Ca6SnGeO2 (space group P4/mmm) (1 + 1 superlattice) was studied in PBEsol, where its bulk elastic modulus equals 61 GPa.
Within MACE-MPA-0 (machine-learned potential), tetragonal Hf4ZnSn (space group #123) ((1+1) SL) is found to have a bulk elastic modulus of 90 GPa.
K2Rh2SeS3 (space group Cm) was studied in HSE06, where its ΔEf equals -0.95 eV/atom.
Within r²SCAN+D3(BJ), monoclinic HfZrTi2Se2Te6 (space group #6) ((2+2) SL) is found to have a theoretical density of 6.434 g cm⁻³, an average nearest-neighbor distance ⟨dNN⟩ of 2.695 angstrom, a cell parameter a of 6.611 angstrom, a b-axis lattice constant of 3.818 angstrom, a cell parameter along the c axis of 26.36 angstrom and a conventional-cell β of 90.06 °.
rhombohedral CuGeAsTe (space group #160) was studied in HSE06, where its computed E_gap equals 0.00 eV.
triclinic Hf4Co2NiPt (space group #2) ((2+2) SL) was studied in r2SCAN, where its theoretical density equals 13.77 g cm⁻³, its average nearest-neighbor distance ⟨dNN⟩ equals 2.598 angstrom, its cell parameter a equals 5.174 angstrom, its b-axis lattice constant equals 6.458 angstrom, its cell parameter along the c axis equals 8.258 angstrom and its mean nearest-neighbour (NN) distance of nickel for a coordination number of 9 equals 2.666 angstrom.
Within PBEsol, monoclinic In2Te (space group #12) is found to have an average volume per atom of 29.5 Å³/atom.
Within r2SCAN, Pt2Mo-type MoNi2 is found to have a near-Fermi-level density of states (DOS, window half-width ≈ 0.4 eV) of 0.673 states/eV per atom, a GH of 102.3 GPa, a VRH Young's modulus of 270.9 GPa, an isotropic Poisson ratio (VRH) of 0.324, a longitudinal wave velocity of the polycrystalline aggregate of 6.317 km s⁻¹ and a transverse acoustic velocity vT in polycrystalline form of 3.227 km s⁻¹.
Within r2SCAN, TaCoNiAl (space group R-3m) (2 + 2 superlattice) is found to have a bulk elastic modulus of 205 GPa.
tetragonal LaAuCuGa2 (space group #129) was studied in PBEsol, where its cell parameter a equals 4.319 angstrom, its cell parameter along the c axis equals 10.14 angstrom, its theoretical density equals 9.455 g cm⁻³, its average nearest-neighbor distance ⟨dNN⟩ equals 2.622 angstrom and its mean nearest-neighbour (NN) distance of gallium for a coordination number of 4 equals 2.517 angstrom.
monoclinic HgCdS2 (space group #8) was studied in PBEsol, where its average volume per atom equals 25.2 Å³/atom.
Within LDA, monoclinic Na4SiGeO6 (space group #8) ((1+1) SL) is found to have an electron band mass of 0.45 m0.